Computed values

According to RPBE, Cu diffusion along the coincidence interface of Ru(0001) with TiN(001) (matched at 16:11 surface cells, rotated by 4.3°, TiN strained by 3.1% and -0.2%) (remark: the same calculation in r2SCAN missed its lab check; an idealized interface) has a migration barrier of the pair of substitutional Cu and a vacancy on Ru sites (along [2-1-10]) of 2.62 eV and a migration barrier of the pair of substitutional Cu and a vacancy on Ru sites (along [01-10]) of 2.62 eV.